Simulation summary

According to ωB97M-V//ωB97X-D3(BJ), the loss of I⁻ from CoOI on gas-phase electron attachment to leave neutral CoO (remark: not checked against measurements) has a 0 K thermochemical limit for the reaction of -0.29 eV. At the HSE06 on r2SCAN geometries level, an In atom (neighbours O at 2.05, 2.08, 2.11, 2.16 and 2.22 Å; nearest metal Ga at 3.00 Å; 5.55 Å from the defect) at an O vacancy (charge +1; the missing O was bonded to 2 In and 1 Ga; nearest metals In at 2.0 Å, In at 2.2 Å, Ga at 2.8 Å, Zn at 3.8 Å and Zn at 4.0 Å) in amorphous InGaZnO4 of low density (5.53 g/cm³) (remark: a learned potential made the glass; this form is never the stable one in HSE06) shows a local s spin magnetization inside the PAW sphere of 0.001 electrons, a p-electron spin moment of the atom within its PAW sphere of 0.001 electrons and a d component of the site-projected spin magnetisation (PAW sphere) of 0.001 electrons. According to scalar-relativistic r2SCAN, an isolated pair of neutral Ru and La atoms (lowest electronic state found, spin-unrestricted) (remark: spin-contaminated, so the true ground state's may differ) has a 2M_S at R = 0.7 Å of 1. According to HSE06 (partly with r2SCAN force constants) + T-matrix, oxygen vacancies in cubic In2O3 (neutral charge state) (remark: not checked against measurements; a lower structure may have been missed; this charge state may not be the stable one) has a resonant frequency of phonon–defect scattering of 1.9 THz. At the transition-state theory on rev-vdW-DF2//r2SCAN+rVV10 level, the reaction Hf(NMe2)4 → Hf(NMe2)3* + NMe2* (Hf(NMe2)4 = tetrakis(dimethylamido)hafnium) at a full inhibitor layer of 3-hexyne (bound by hexyne → C6H9* + ½ H2; 3.0 per nm²), less one molecule per cell, on bare Pt(111) (1.67 nm² cell, gas at 10 Pa) (remark: not checked against measurements; an unconfirmed saddle; the product can fall back, so it assumes a further step that takes 1 s; with estimated vibrations) shows a common logarithm of the net per-site reaction rate in s⁻¹ at 150 °C, competition from other reactions ignored of -28.4, a common logarithm of the net per-site reaction rate in s⁻¹ at 250 °C, competition from other reactions ignored of -26.5 and a common logarithm of the net per-site reaction rate in s⁻¹ at 350 °C, competition from other reactions ignored of -25.1. At the harmonic transition-state theory on optB88-vdW//rev-vdW-DF2 level, the elementary step MoO2(NH)Br* → MoO2(NH)* + Br* on β-Mo2N(001) (Mo/N termination) (remark: the same calculation in rev-vdW-DF2 missed its lab check on barriers; the program warned about an electronic state) shows a log10 of the rate constant of the forward reaction in s⁻¹ at 200 °C of 12.1, a log10 of the rate constant of the forward reaction in s⁻¹ at 300 °C of 12.2, a log10 of the rate constant of the forward reaction in s⁻¹ at 400 °C of 12.3 and a log10 of the reverse rate coefficient in s⁻¹ per surface site at 300 °C, for unit coverages of the reacting species of 10.7. According to LDA on r2SCAN+rVV10 geometries, a freestanding (100)-oriented film of θ-phase Al2O3 (C2/m, 6 cation layers thick) (indexed with a = 11.8 Å, b = 2.9 Å, c = 5.6 Å, (2×1) slab, each surface with 2 adsorbed H2O per 33 Å²) (remark: not checked against measurements; sensitive to the arrangement of H) has an absolute vacuum-level difference between the two surfaces of 0.00 eV. According to r2SCAN-D4//ωB97X-D3(BJ), dissociative electron attachment to gas-phase CHBr3 yielding CBr3⁻ + H (remark: not checked against measurements) has a 0 K thermochemical limit for the reaction of 1.46 eV. According to HISS, a silicon vacancy close to the Si(001)/HfO2 interface (in Si, 8.5 Å from interface 1 (upper Si(001) face in contact with HfO2), site coordinated by 4 Si) (remark: one site in one model; one charge is only metastable; the defect moves or rebonds away from this site; not converged with the cell's size; the same calculation in HSE06 missed its lab check) has an ε(-1/-2) − E_VBM, Si of 1.43 eV. According to CCSD(T)//ωB97X-D3(BJ), the SiClBr2 + Br⁺ + 2e⁻ channel in the electron ionization of gas-phase SiClBr3 (remark: not checked against measurements) has a 0 K thermochemical limit for the reaction of 15.47 eV. At the a collision-limit estimate on CCSD(T)//PBE0-D3(BJ) with Lindemann falloff level, the gas-phase reaction Al(N(CH3)2)Cl2 → AlCl2 + N(CH3)2 (remark: not checked against measurements) shows a decadic logarithm of the maximum rate coefficient in s⁻¹ at 300 °C in 100 Pa of N2 of -16.3. At the scalar-relativistic MP2 level, the isolated neutral N–Ba diatomic system (lowest-energy electronic solution found, vs. two non-interacting atoms) (remark: not checked against measurements) shows an E_int at R = 0.2 Å of 7174.1 eV, an E_int at R = 0.25 Å of 4421.0 eV, an E_int at R = 0.35 Å of 2034.4 eV, an E_int at R = 0.4 Å of 1462.9 eV, an E_int at R = 0.45 Å of 1066.2 eV and an E_int at R = 0.5 Å of 786.6 eV. According to GGA-PBEsol, cleavage through a sheet of Ge on Co sites in the (0001) plane of Co (P63/mmc) (4.78 Ge per nm² or 1 per 4 primitive cells of the plane, neutral cell, cut between atomic planes 1.98 Å apart) (remark: not checked against measurements) has a relaxed work of separation W_sep (both surfaces combined) of 4.24 J m⁻². According to HSE06, Cu_Mo in 2H-MoS2 (P63/mmc) (remark: this charge state isn't settled) has a minimum Cu–S interatomic distance in charge state 0 of 2.30 angstrom, an off-centre displacement of the Cu atom at charge 0 of 0.38 angstrom, a minimum Cu–S interatomic distance in charge state -1 of 2.29 angstrom, an off-centre displacement of the Cu atom at charge -1 of 0.41 angstrom, a minimum Cu–S interatomic distance in charge state -2 of 2.28 angstrom and an off-centre displacement of the Cu atom at charge -2 of 0.46 angstrom. At the r2SCAN+rVV10 level, the band of the antisymmetric Hf-O stretch of O bonded to two Hf (mixed with the skeletal bend at Hf bonded to seven O; one mode per cell) at the reacting site after the step O-H* + Hf(OMe)4 → O-Hf(OMe)3* + MeOH on hydroxyl-terminated monoclinic HfO2(-111) with 2.3 terminal and 2.3 bridged OH per nm² (A_cell = 1.3 nm²) (remark: not checked against measurements; the product may have lower forms) shows an IR intensity per cell from the dynamic dipole normal to the surface of 77 km/mol. At the HSE06 level, an O atom (bonded to 3 Hf at 2.07 to 2.09 Å; 4.5 Å into the amorphous HfO2 from the SiO2/HfO2 interface nearest the channel's lower face) in a stack of HfO2/SiO2 on Si(001) (model 2) (remark: one small model of the interface) shows a ground-state intrinsic atomic orbital charge q_IAO of O of -0.77 e. At the rev-vdW-DF2 level, CH3CCHC(CH3)O(a) → CH3CCHCCH3(a) + O(a) on Al3Sc(111)-Al/Sc (remark: this method missed its lab check) shows a reaction barrier measured from the adsorbed reactant of 0.58 eV. At the rev-vdW-DF2 level, solid Zr(C9H18NO)3(NMe2) (C9H18NO has SMILES CC(C)(C)N=C([O-])C(C)(C)C) (molecular crystal in P21/c with Z = 4 in the primitive cell, ordered approximant of a disordered structure) shows a mass density of 1.214 g/cc and a lattice parameter along the unique axis of 17.260 angstrom. According to r2SCAN + Boltzmann transport, Si-terminated C54 TiSi2(010) roughened by a half-monolayer strip of its own atoms between two straight steps (cut with its top layer 0.72 Å above the next (Ti) layer, steps about 12.8 Å apart, 122 Å² surface cell, with a the shortest axis and c the longest) (remark: this method missed its lab check on pure metals; the bare face reconstructs in this cell) has a 1 − p, with p the Fuchs specularity parameter (0 for specular reflection) of 0.561, a one surface's contribution to (ρ − ρ0)d in a thick film, averaged over all current directions of 10.85 μΩ cm nm, a surface-scattering resistivity × thickness per surface of a thick film, for transport along the steps in the [100] direction of 5.88 μΩ cm nm and a per-surface coefficient of the 1/thickness term in thick-film resistivity along [001], across the steps of 16.09 μΩ cm nm. At the ωB97M-V//PBE0-D3(BJ) level, gaseous Ge(acac)2 (acac: acetylacetonato) shows a ground-spin-state multiplicity of 1. According to PBEsol ΔSCF on r2SCAN+rVV10 geometries, a surface O atom (bonded to Si, and to Si of the adsorbate; 0.3 Å below the adsorbate-free surface's top heavy atom; one of 2 alike) beside the adsorbed product of the step O-H* + O-SiHCl2* → (O)2SiHCl* + HCl (earlier: SiHCl3 binds at O-H and loses Cl as HCl) on amorphous SiO2 surface at a coverage of 4.1 OH per nm² (surface coverage 0.69 nm⁻²) (remark: its lab check passed, but had no case like this; one small patch, and a learned potential made the glass; the surface is metastable, as it has a lower form; the product may have lower forms) has an EB(O 1s) (adsorbate-free surface E_vac = 0, calibrated to one experimental line) of 538.37 eV and an O 1s core-level shift with respect to the substrate line of 0.21 eV. At the r2SCAN+rVV10 level, one Ne atom in amorphous Si36O75H6 cell representing SiO2 with one OH per six silicon atoms (in the transition state at the diffusion bottleneck of one model cell, within a ring of 13 silicon and 13 oxygen atoms, centred 1.86 Å from the nearest atom of the undistorted glass, with a closest contact of 2.26 Å between Ne and H) (remark: the glass is a bond-switching model; the top is approximate, as no saddle converged) shows a highest harmonic vibrational wavenumber of the guest in the rigid glass of 260 1/cm and a rigid-host harmonic frequency ω of guest mode 2 (in descending order of frequency) of 150 1/cm. According to binary-encounter-Bethe (BEB) theory on Hartree-Fock orbitals with an ωB97M-V threshold, gaseous AlMe(SH) (name: methyl(sulfanyl)aluminium) (remark: not checked against measurements) has a ⟨σ_ion v⟩ for Maxwellian electrons at kT_e = 2 eV of 7.7e-16 m³/s, a ⟨σ_ion v⟩ for Maxwellian electrons at kT_e = 3 eV of 4.4e-15 m³/s, a ⟨σ_ion v⟩ for Maxwellian electrons at kT_e = 5 eV of 2.2e-14 m³/s and a ⟨σ_ion v⟩ for Maxwellian electrons at kT_e = 10 eV of 9.2e-14 m³/s. According to ωB97M-V//ωB97X-D3(BJ), the gas-phase dissociation PHMe2⁺ → PHMe⁺ + CH3 (remark: not checked against measurements) has a dissociation energy at 0 K of 3.37 eV. At the r²SCAN level, an O atom (bonded to 2 In and 2 Zn; 2.77 Å from the defect) at interstitial H (charge -1; as H on metal; nearest metals In at 1.9 Å, In at 2.2 Å, In at 2.5 Å, In at 2.6 Å and Zn at 3.2 Å) in amorphous In-Ga-Zn-O (In:Ga:Zn = 4:1:1) (remark: such values missed their lab check; a learned potential made the glass; usually not the lowest form at this charge; includes a lasting rearrangement of the glass; the sign means little, as η is near 1) shows a ¹⁷O C_Q of 2.40 MHz and an EFG tensor asymmetry of 0.90. At the RPBE//rev-vdW-DF2 level, Ta(NH)F4* dissociation to Ta(NH)F3* + F* over ε-TaN(10-11) with N termination (remark: the barrier may be too low, as DFT didn't follow the whole path) shows a reaction barrier measured from the adsorbed reactant of 0.45 eV. At the HSE06 level, Ti2Ag (I4/mmm) (relaxed using the r2SCAN functional) shows a ρλ along the a axis at constant λ of 18.8 ×10⁻¹⁶ Ω m², a (ρ₀λ)_c, constant mean free path of 11.6 ×10⁻¹⁶ Ω m² and a product of bulk resistivity and electron mean free path ρ0λ (constant λ, conductivity averaged over directions) of 15.6 ×10⁻¹⁶ Ω m². At the ωB97M-V//PBE0-D3(BJ) level, the gas-phase reaction Si(NMe2)3(OEt) → Si(NMe2)3(OH) + C2H4 (remark: not checked against measurements) shows a ΔH^‡(298 K), single step of 267.5 kJ/mol, a Gibbs free energy of activation at 298 K and 1 bar (one step) of 266 kJ/mol, a Gibbs free energy of activation at 500 K and 1 bar (one step) of 265 kJ/mol and a Gibbs free energy of activation at 700 K and 1 bar (one step) of 264 kJ/mol. At the scalar-relativistic MP2 level, the isolated neutral O–Se diatomic system (lowest-energy electronic solution found, vs. two non-interacting atoms) (remark: not checked against measurements) shows an E_int at R = 1 Å of 33.97 eV, an E_int at R = 1.1 Å of 16.16 eV, an E_int at R = 1.2 Å of 5.920 eV, an E_int at R = 1.3 Å of 0.200 eV, an E_int at R = 1.4 Å of -2.831 eV and an E_int at R = 1.5 Å of -4.273 eV. According to PBE0-D3(BJ)//ωB97X-D3(BJ), the gas-phase dissociation Ge(OEt)3 → Ge(OEt)2 + OEt (remark: not checked against measurements; a structure keeps a stray imaginary mode) has a bond dissociation energy (BDE) at 0 K of 1.41 eV. At the RPBE-D3//r2SCAN+rVV10 level, AsH3 on the hydroxylated (001) facet of anatase-phase TiO2 carrying 4.7 terminal OH groups per nm² (non-dissociative adsorption, θ = 0.78 nm⁻²) (remark: not checked against measurements; the real surface's reconstruction is left out) shows an E_slab+ads − E_slab − E_ads,free of -0.35 eV. At the HSE06 on r2SCAN geometries level, an O atom (bonded to 3 Ga; 3.33 Å from the defect) at an O vacancy (charge +2; the missing O was bonded to 3 Ga; nearest metals Ga at 2.1 Å, Ga at 2.4 Å, Ga at 3.0 Å, Ga at 3.2 Å and Ga at 3.5 Å) in non-crystalline Ga2O3 (remark: such values missed their lab check; a learned potential made the glass; the structure isn't a minimum in HSE06; includes a lasting rearrangement of the glass) shows a ¹⁷O C_Q of 4.80 MHz.